r²SCAN predicts that Sc3Nb2C4 (C2/m) has a Nb–C nearest-neighbor distance of 2.10 Å and a Sc–C nearest-neighbor distance of 2.26 Å. r²SCAN predicts that Ca5 Ga3 (I4/mcm) has a NN Ga–Ga separation of 2.44 Å and a Ca–Ga nearest-neighbor distance of 3.17 Å. r²SCAN predicts that Ac1 Ca1 Rh1 Zn1 (Amm2) has a Rh–Zn nearest-neighbor distance of 2.63 Å, an Ac–Rh nearest-neighbor distance of 3.09 Å and a Ca–Zn nearest-neighbor distance of 3.10 Å. r²SCAN predicts that K3 Mn1 O3 Se1 (R3c) has a Mn–O nearest-neighbor distance of 1.67 Å, a Mn–Se nearest-neighbor distance of 2.33 Å and a K–O nearest-neighbor distance of 2.70 Å. r²SCAN predicts that Ta1 Zn12 (I4/mmm) has a NN Zn–Zn separation of 2.50 Å and a Ta–Zn nearest-neighbor distance of 2.96 Å. r²SCAN gives Fe4Zn (I4/m) a NN Fe–Fe separation of 2.48 Å and a Fe–Zn nearest-neighbor distance of 2.54 Å. r²SCAN gives Co4 Ni8 Pt1 (C2/m) a Co–Ni nearest-neighbor distance of 2.44 Å and a Ni–Pt nearest-neighbor distance of 2.52 Å. r²SCAN+rVV10 predicts that Br6 Ca1 Pu2 (C2/m) has a Ca–Br nearest-neighbor distance of 2.88 Å and a Pu–Br nearest-neighbor distance of 2.98 Å. r²SCAN predicts that F2 Hg1 K1 (Pm) has a Hg–F nearest-neighbor distance of 2.11 Å and a K–F nearest-neighbor distance of 2.55 Å. r²SCAN+rVV10 predicts that Ge1 Rb2 Se1 Te2 (C2/m) has a Ge–Se nearest-neighbor distance of 2.45 Å, a Ge–Te nearest-neighbor distance of 2.52 Å and a Rb–Te nearest-neighbor distance of 3.55 Å. r²SCAN gives Ni2PdGe2 (Immm) a Ni–Ge nearest-neighbor distance of 2.35 Å and a Pd–Ge nearest-neighbor distance of 2.50 Å. r²SCAN+rVV10 gives C15H10N2S (P-1) a H–N nearest-neighbor distance of 1.03 Å, a C–H nearest-neighbor distance of 1.08 Å, a C–N nearest-neighbor distance of 1.16 Å, a NN C–C separation of 1.39 Å and a C–S nearest-neighbor distance of 1.74 Å. r²SCAN predicts that In1 Rh1 Y4 (F-43m) has an Y–Rh nearest-neighbor distance of 2.82 Å, a NN In–In separation of 3.21 Å and an Y–In nearest-neighbor distance of 3.25 Å. r²SCAN gives Cu1 Hf4 Si4 (C2/m) a Cu–Si nearest-neighbor distance of 2.36 Å, a NN Si–Si separation of 2.40 Å and a Hf–Si nearest-neighbor distance of 2.67 Å. r²SCAN predicts that Fe1 Ir2 Ti3 (P4/mmm) has a Ti–Fe nearest-neighbor distance of 2.58 Å and a Ti–Ir nearest-neighbor distance of 2.68 Å. r²SCAN predicts that Zr2CuAl5 (Pbam) has a Cu–Al nearest-neighbor distance of 2.77 Å and a Zr–Al nearest-neighbor distance of 2.83 Å. r²SCAN predicts that Ga2 Pd3 Y1 (P6_3/mmc) has a Pd–Ga nearest-neighbor distance of 2.57 Å and an Y–Pd nearest-neighbor distance of 2.97 Å. r²SCAN gives Ti6InGe (Amm2) a NN Ti–Ti separation of 2.74 Å, a Ti–Ge nearest-neighbor distance of 2.81 Å and a Ti–In nearest-neighbor distance of 2.83 Å. r²SCAN gives K2Cu3RhF12 (C2) a Cu–F nearest-neighbor distance of 1.89 Å, a Rh–F nearest-neighbor distance of 1.93 Å and a K–F nearest-neighbor distance of 2.77 Å. r²SCAN gives Co5 Pt1 Ti6 (Immm) a Ti–Co nearest-neighbor distance of 2.57 Å and a Ti–Pt nearest-neighbor distance of 2.66 Å. r²SCAN+rVV10 gives (C2H5N4)(NO3) (Cc) a H–N nearest-neighbor distance of 1.02 Å, a C–H nearest-neighbor distance of 1.08 Å, an O–N nearest-neighbor distance of 1.24 Å and a C–N nearest-neighbor distance of 1.31 Å. r²SCAN+rVV10 gives vacancy-ordered double perovskite cesium hafnium iodide a Hf–I nearest-neighbor distance of 2.84 Å and a Cs–I nearest-neighbor distance of 4.09 Å. r²SCAN predicts that In3 La1 (Pm-3m) has a La–In nearest-neighbor distance of 3.37 Å. r²SCAN predicts that TlCu2F4 (C2/c) has a Cu–F nearest-neighbor distance of 1.96 Å and a Tl–F nearest-neighbor distance of 2.81 Å.